{"formula": "clean (110) surface of tungsten", "case": "reaction Ru(dmpd)2 → C14H21Ru* + H* (by C-H scission; Ru(dmpd)2 = bis(2,4-dimethylpentadienyl)ruthenium), 1.13 nm² of surface per supercell", "xc": "optB88-vdW//r2SCAN+rVV10", "remark": "r2SCAN+rVV10 missed its lab check on barriers; crowded by its periodic images", "apparent activation energy relative to the separated reactants [eV]": -3.65}